When AuLiCsSb (R3m) is calculated with r2SCAN+rVV10, the Drude plasma frequency is 0.52 eV, the √⟨v_F²⟩ is 4.54 ×10⁵ m/s, the minimum plasma energy ħω_p is 0.08 eV, the largest principal value of ω_p is 0.63 eV and the ρλ product along the best axis is 745 ×10⁻¹⁶ Ω m².
When 3R-indium monoselenide is calculated with HSE06 hybrid DFT, the calculated bandgap energy is 1.15 eV. As measured, it has a band gap of 1.25 eV (γ, single crystal, 298 K, PL peak energy, exfoliated multilayer flake about 20 nm thick, photoluminescence).
We ran r2SCAN+rVV10 on Ba8Sb3AsI4 (R-3m) and found that its average Bader charge of Ba is 1.35 e, its average Bader charge of Sb is -1.84 e, its average Bader charge of As is -1.90 e and its average Bader charge of I is -0.84 e.
When Hf2K2O5 (Pnna) is calculated with HSE06 hybrid DFT, the calculated E_g^dir is 6.15 eV, the calculated electronic band gap E_g with SOC included is 6.11 eV and the calculated SOC-corrected minimum direct gap is 6.14 eV.
We ran r2SCAN meta-GGA on Tl2SrO4 (Pnma) and found that its average Bader charge of Tl is 1.54 e, its average Bader charge of Sr is 1.61 e and its average Bader charge of O is -1.17 e.
We ran r2SCAN meta-GGA on Fe12YB6 (R-3m) and found that its average Bader charge of Y is 1.77 e, its average Bader charge of Fe is 0.24 e and its average Bader charge of B is -0.78 e.
We ran r2SCAN meta-GGA on BiAu8Ca3 (R3m) and found that its CIE 1976 lightness is 81, its a* value is 4, its b* (CIELAB color) is 3 and its C* (CIELAB color) is 5.
We ran r2SCAN+rVV10 on C11H17CdCl2N3 (P-1) and found that its V/N is 10.0 Å³ per atom.
When Y3Mg3Pd2Zn (P-62m) is calculated with r2SCAN meta-GGA, the Drude plasma frequency is 3.94 eV, the √⟨v_F²⟩ is 4.21 ×10⁵ m/s, the figure of merit ρ_0λ is 14.5 ×10⁻¹⁶ Ω m², the minimum plasma energy ħω_p is 2.89 eV, the largest principal value of ω_p is 5.47 eV and the ρλ product along the best axis is 7.82 ×10⁻¹⁶ Ω m².
We ran r2SCAN meta-GGA on ZnAg3Li3F8 (R-3m) and found that its ΔH_f is -2.22 eV/atom.
When VRb3O3S (P21/m) is calculated with r2SCAN meta-GGA, the elastic modulus c46 is -0.8 GPa.
We ran r2SCAN meta-GGA on Al3Ru4Mo (P4/mmm) and found that its resistivity–mean free path product along the worst axis is 21.2 ×10⁻¹⁶ Ω m².
We ran r2SCAN meta-GGA on CdAu3 (I4/mmm) and found that its density of states at the Fermi energy including spin-orbit interaction is 0.25 per eV per atom.
When Co14Sr21O43 (P-1) is calculated with r2SCAN+U, the Bader volume averaged over Sr sites is 16.1 Å³, the Bader volume averaged over Co sites is 8.7 Å³ and the Bader volume averaged over O sites is 13.8 Å³.
When AcTeCl (Pnma) is calculated with r2SCAN+rVV10, the electron effective mass m_e* along the b direction is 0.35 m0, the electron effective mass along [100] is 0.42 m0 and the electron mass parallel to the c-axis is 0.60 m0.
When PuO4C (P63/mmc) is calculated with r2SCAN meta-GGA, the calculated E_g^dir is 1.16 eV and the calculated electronic band gap E_g with SOC included is 1.04 eV.
We ran r2SCAN+rVV10 shifted to the HSE06 gap on CaCs6S4 (P63mc) and found that its direct absorption onset at α = 1 μm⁻¹ is 3.41 eV, its calculated optical absorption onset relative to E_g is 0.47 eV, its direct absorption onset at α = 10 μm⁻¹ is 3.95 eV, its absorption coefficient at 589 nm from direct transitions is 0.00 per μm and its ideal PCE at 0.5 μm absorber thickness (direct transitions only) is 1.5 %.
We ran r2SCAN meta-GGA on Pd4MgSc5 (P4/mmm) and found that its interband ε_2 at 3 eV is 5.4 and its interband ε_2 at 5 eV is 13.
When AgSe2Br6 (P-1) is calculated with HSE06 hybrid DFT, the calculated bandgap energy is 0.70 eV.
When Ga3AuCa4 (Pmm2) is calculated with r2SCAN meta-GGA, the density of states at the Fermi energy including spin-orbit interaction is 0.60 per eV per atom.
We ran r2SCAN+rVV10 on SnAg2SbTe4 (P2/m) and found that its elastic modulus c44 is 34.0 GPa, its elastic modulus c55 is 31.6 GPa, its elastic modulus c66 is 23.0 GPa, its elastic modulus c15 is -11.3 GPa, its elastic modulus c25 is 10.9 GPa and its elastic modulus c35 is -3.2 GPa.
When Ba3Cu2Sc2O5S2 (I4/mmm) is calculated with r2SCAN meta-GGA, the V/N is 16.7 Å³ per atom.
We ran r2SCAN shifted to the HSE06 gap on Mg2H3F (Cmcm) and found that its long-wavelength index of refraction is 1.68, its electronic dielectric constant is 2.81, its real part of the complex refractive index at 589 nm is 1.71, its long-wavelength refractive-index anisotropy is 0.062, its birefringence (λ = 589 nm) is 0.069 and its Abbe coefficient is 33.
When SrRh2SnSb (P4/nmm) is calculated with r2SCAN meta-GGA, the density of states at the Fermi energy including spin-orbit interaction is 0.53 per eV per atom.